Computed values

Q: What does HSE06 give for a sheet of HfPtSSe3 (Pm) (1 layer) (remark: doubtful)?
A: The ionisation energy is 5.8 eV.

Q: What does PBEsol give for a (110) slab of zinc-blende aluminum arsenide (F-43m, #216) (8.1 Å film)?
A: The ionisation energy is 5.4 eV.
In the lab, AlAs (F-43m) shows an ionisation energy of 6 eV.

Task: estimate the PBE result for a (11-20) slab of InSc<sub>2</sub>N<sub>3</sub> (P3m1, #156) (5.2 Å film).
Answer: ionisation energy 3.7 eV

Task: estimate the PBE+D3(BJ) result for a 2D slab of HfZrN<sub>2</sub>Cl<sub>2</sub> (C2/m, #12) (1 layer).
Answer: ionisation energy 6.7 eV

Q: What does r2SCAN+rVV10 give for a 2D slab of CdI2-type hafnium diselenide (3 layers)?
A: The ionisation energy is 5.9 eV.

Task: estimate the LDA result for a (010) slab of SnGe<sub>2</sub>N<sub>4</sub> (P2<sub>1</sub>/m, #11) (6.4 Å film).
Answer: ionisation energy 6.2 eV

Q: What does r2SCAN give for a (100) slab of AgCuIn<sub>2</sub>S<sub>4</sub> (I-4, #82) (5.6 Å film)?
A: The ionisation energy is 5.2 eV.

Task: estimate the LDA result for a 2D slab of zinc tungstate (C2/c, #15) (1 layer).
Answer: ionisation energy 7.9 eV

Q: What does HSE06 give for a two-dimensional structure of TeCrO6 (Pm, #6) (1 layer) (remark: doubtful)?
A: The ionisation energy is 9.1 eV.

Task: estimate the PBEsol result for a (11-20) slab of CdMnTe<sub>2</sub> (P3m1, #156) (6.8 Å film) (remark: not the ground state).
Answer: ionisation energy 4.8 eV

Q: What does PBEsol+D3 give for a (10-10) slab of wurtzite magnesium telluride (15.8 Å film)?
A: The ionisation energy is 5.8 eV.

Q: What does PBEsol give for the (100) surface of ZrTiO4 (C2/m) (18.2 Å film)?
A: The ionisation energy is 7.1 eV.

Task: estimate the LDA result for a (001) slab of B1 potassium chloride (15.6 Å film).
Answer: ionisation energy 6.4 eV
Experiment gives KCl (Fm-3m) an ionisation energy of 8.72 eV (photoelectric threshold).

Task: estimate the r2SCAN result for the (010) surface of In3Al2GaN6 (Cm) (14.9 Å film).
Answer: ionisation energy 5.2 eV

Task: estimate the PBEsol result for a (10-11) slab of hexagonal lanthanum oxysulfide (P-3m1, #164) (9.3 Å film).
Answer: ionisation energy 4.9 eV

Task: estimate the PBE result for a (010) slab of In<sub>2</sub>GaAlSb<sub>4</sub> (Cm, #8) (9.1 Å film).
Answer: ionisation energy 4.6 eV